Compound; Case; Method; Remark; Segregation energy from the fifth atomic plane to a 3-fold site in the topmost plane (negative means favourable) [eV]
clean InN(0001) 2x2, In adatom model; neutral B atom on In's site, A = 1.30 nm² per surface cell; rev-vdW-DF2//r2SCAN+rVV10; r2SCAN+rVV10 missed its lab check; -1.51